First-principles data

Calculations on a neutral zinc vacancy in La-Pd-Zn compound La2Pd5Zn2 (space group No. 123) (36-atom host supercell) with r²SCAN yield an average outward movement of the atoms coordinating the defect site of -0.123 Å and a largest atomic shift in the host crystal of 0.187 Å. With r²SCAN, we obtain for a neutral nitrogen vacancy (next to 3 Ti and 3 V) in VTiCN (space group No. 160) (32-atom host supercell) an average outward movement of the atoms coordinating the defect site of 0.062 Å and a largest atomic shift in the host crystal of 0.093 Å. Calculations on a neutral aluminum vacancy in tungsten aluminum nitride W5AlN6 (space group No. 156) (48-atom host supercell) with r²SCAN yield an average outward movement of the atoms coordinating the defect site of 0.145 Å and a largest atomic shift in the host crystal of 0.302 Å. With r2SCAN+D3(BJ), we obtain for a neutral Sn-on-S antisite (site 1 of 2) in SnPt3S4Se4 (space group P-3m1) (36-atom cell) an average outward movement of the atoms coordinating the defect site of 0.074 Å and a largest atomic shift in the host crystal of 0.183 Å. Calculations on a neutral scandium vacancy in Sc-Mn-Pt compound ScMnPt2 (space group No. 123) (32-atom host supercell) with r²SCAN yield an average outward movement of the atoms coordinating the defect site of -0.056 Å and a largest atomic shift in the host crystal of 0.169 Å. With r²SCAN, we obtain for a neutral niobium vacancy (site 1 of 3) in niobium vanadium carbide NbVC (space group No. 156) (36-atom host supercell) an average outward movement of the atoms coordinating the defect site of 0.032 Å and a largest atomic shift in the host crystal of 0.082 Å. Calculations on a neutral W vacancy (next to 2 Ta and 6 W) in TaW8 (space group I4/mmm) (27-atom cell) with r²SCAN yield an average outward movement of the atoms coordinating the defect site of -0.029 Å and a largest atomic shift in the host crystal of 0.080 Å. Calculations on a neutral selenium vacancy (next to 2 Mo and 1 Re) in tantalum molybdenum rhenium selenide TaMo2ReSe8 (space group No. 25) (24-atom host supercell) with r2SCAN+rVV10 yield an average outward movement of the atoms coordinating the defect site of 0.033 Å and a largest atomic shift in the host crystal of 0.094 Å. Calculations on a neutral silicon vacancy (site 7 of 8) in SnGeSi4 (space group No. 156) (36-atom host supercell) with r²SCAN yield an average outward movement of the atoms coordinating the defect site of -0.569 Å and a largest atomic shift in the host crystal of 2.093 Å. With r²SCAN, we obtain for a neutral boron vacancy (next to 2 B) in tungsten rhodium boride W3RhB3 (space group No. 63) (42-atom host supercell) an average outward movement of the atoms coordinating the defect site of -0.038 Å and a largest atomic shift in the host crystal of 0.059 Å. With r²SCAN, we obtain for a neutral platinum vacancy (site 1 of 4) in Mn-Pt-Pd compound Mn2Pt9Pd (space group No. 123) (48-atom host supercell) an average outward movement of the atoms coordinating the defect site of -0.043 Å and a largest atomic shift in the host crystal of 0.075 Å. With r²SCAN, we obtain for neutral palladium on the gold site in barium palladium gold boride Ba2Pd6AuB (space group No. 166) (40-atom host supercell) an average outward movement of the atoms coordinating the defect site of -0.009 Å and a largest atomic shift in the host crystal of 0.025 Å. Calculations on neutral tellurium on the selenium site in W3MoSe2Te6 (space group No. 187) (36-atom host supercell) with r2SCAN+rVV10 yield an average outward movement of the atoms coordinating the defect site of 0.088 Å and a largest atomic shift in the host crystal of 0.090 Å. With r2SCAN+D3(BJ), we obtain for a neutral F vacancy (site 1 of 6) in BaRh2F12 (space group P-1) (30-atom cell) an average outward movement of the atoms coordinating the defect site of 0.048 Å and a largest atomic shift in the host crystal of 0.321 Å. With r²SCAN, we obtain for a neutral tin vacancy in Ca-Pt-Ga-Sn compound Ca3PtGa3Sn2 (space group No. 157) (27-atom host supercell) an average outward movement of the atoms coordinating the defect site of -0.058 Å and a largest atomic shift in the host crystal of 0.161 Å. Calculations on a neutral iridium vacancy in lanthanum iridium arsenide LaIrAs2 (space group No. 166) (32-atom host supercell) with r²SCAN yield an average outward movement of the atoms coordinating the defect site of 0.052 Å and a largest atomic shift in the host crystal of 0.182 Å.